Computed values

| Crystal | Symmetry | System | Theory | Computed energy gap [eV] |
|---|---|---|---|---|
| SrAs | C2/m | - | DFT-HSE06 | 0.00 |
| monoclinic Cu<sub>2</sub>InSeS<sub>2</sub> | Cc | - | DFT-PBEsol | 0.00 |
| rhombohedral GeTeF<sub>6</sub> | R-3 | external pressure of 15 GPa | WC | 2.27 |
| monoclinic SnSTe | Pm | Pm-type order, 63% pairs of dissimilar atoms | r2SCAN+rVV10 | 0.00 |